Within PET-OMat-S (machine-learned potential), the Ti-Ag-Al compound TiAgAl2 in P4/mmm is found to have a modulus of rigidity (Hill average) of 56.12 GPa, a Hill-averaged Young's modulus of 142.9 GPa, a c11 of 169.6 GPa, a c12 of 69.32 GPa, a c13 of 79.99 GPa and a c33 of 149.7 GPa. SnMg2GeO6 in R3 was studied in RPBE, where its computed smallest valence-to-conduction band gap at the same k-point equals 3.155 eV.